Formula, Functional, E_seg at the most stable site [eV], Misfit volume ΔV [Å^3]
platinum containing dissolved germanium at 650 kelvin, r2SCAN, -1.147, -0.633
ruthenium containing dissolved hydrogen at 850 kelvin, r2SCAN, -0.271, 2.203